- RuBiSb in P21/c, No. 14, (010) surface, film thickness 6.8 Å: SCAN+rVV10 (remark: doubtful: it includes the strain energy of another functional's geometry) surface energy per unit area 1.20 J m-2